Within DFT (PBEsol), the (11-20) surface of ThAl2 [P6/mmm] (4.4 Å film) is found to have a density of states within about 0.2 eV of the Fermi energy of 1.451 states/eV per atom.

Within DFT (r2SCAN), a (100) slab of CeAgSb2 [P4/nmm] (film thickness 8.7 Å) is found to have a net magnetic moment μ of 0.23 μB/atom.

Within DFT (PBE), v_Se× in NaLaOSe [R3m] (28-site supercell, all Δμ = 0 relative to the elemental phases) is found to have an energy of formation of 3.52 eV.

A neutral Ni vacancy (next to 2 Co, 2 Fe, 2 Mn and 6 Ni) in MnFeCoNi5 [P4/mmm] (32-atom cell, from the pure elements) was studied in DFT (PBEsol), where its energy of formation equals 2.14 eV.

A two-dimensional (2D) nanosheet of NbSeTe [P63mc] (thickness of 4 layers) was studied in DFT (LDA), where its density of states within about 0.2 eV of the Fermi energy equals 1.024 states/eV per atom.

The (110) surface of orthorhombic tridymite (SiO2) [C2221] (4.4 Å film) was studied in DFT (PBEsol), where its surface energy per unit area equals 0.57 J/m2. Measurements on SiO2 (amorphous) find a mean surface energy of 0.259 J/m² (296 K, heat of solution).

A sheet of BiSbSeTe2 [R3m] (1 layer) was studied in PBE+D3(BJ) (remark: doubtful), where its CBM depth below vacuum equals 4.40 eV.

A two-dimensional (2D) nanosheet of t-BaSnF4 (1L) was studied in PBE+D3(BJ), where its cleaving energy equals 0.27 J/m2.

A (11-20) slab of TiSiC2 [P3m1] (film thickness 4.9 Å) was studied in PET-OMat-S (machine-learned potential), where its surface energy per unit area equals 1.89 J/m2.

Within MACE-MPA-0 (machine-learned potential), a (010) slab of baddeleyite-type HfO2 (film thickness 10.4 Å) is found to have a surface energy per unit area of 2.38 J/m2.

A (11-20) slab of HfTiTaN3 [P3m1] (film thickness 7.7 Å) was studied in DFT (LDA), where its mean nearest-neighbour (NN) spacing equals 2.044 angstrom, its separation of the film's two opposite outermost atomic planes equals 6.199 angstrom and its shortest interatomic distance equals 1.974 angstrom.

Within PET-OMat-S (machine-learned potential), Fe5Co4Ni [P4/mmm] is found to have a G_Hill of 54.18 GPa, a Young's modulus E in the Hill approximation of 146.8 GPa, a C11 of 191.3 GPa, a C12 of 161.2 GPa, a C13 of 156.0 GPa and a C33 of 185.7 GPa.

Te_Sb× in Sb2Te3 [R-3m] (periodic cell with 35 atoms) was studied in DFT (LDA), where its calculated highest occupied to lowest unoccupied eigenvalue gap equals 0.000 eV.

A film, in (11-20) orientation, of CdS (about 8 Å thick, with tellurium in place of the outermost sulfur) was studied in HSE03, where its CBM depth below vacuum equals 3.52 eV.

Mg substituting for Fe in HFeSe2 [Pnnm] (under +0.8% of biaxial strain in the (001) plane (on the ordered crystal's own axes), 12.5% Mg) was studied in DFT (PBEsol), where its unit cell dimension a equals 5.243 angstrom, its length of lattice vector b equals 5.842 angstrom, its lattice constant c equals 3.670 angstrom, its ⟨dNN⟩ (dopant site, 6-fold coordination) equals 2.549 angstrom and its change in average atomic volume equals 2.082 %.

Within DFT (LDA), GeSi11 [P3m1] is found to have a unit cell dimension a of 3.817 angstrom and a lattice constant c of 18.95 angstrom.